Simulation summary

compound; theory; remark; Ta-C bond length in the transition state (breaking bond) [Å]; magnitude of the imaginary vibrational wavenumber at the saddle point, slab kept rigid [cm⁻¹]; net Bader charge of the adsorbate at the transition state [e]; zero-point energy correction to the forward activation energy [eV]
reaction TaCp(CO)2* → Ta(CO)2* + (Cp)* on N-terminated ε-TaN(10-11); rev-vdW-DF2; a much lower path may exist; 2.64; 83; -1.26; -0.11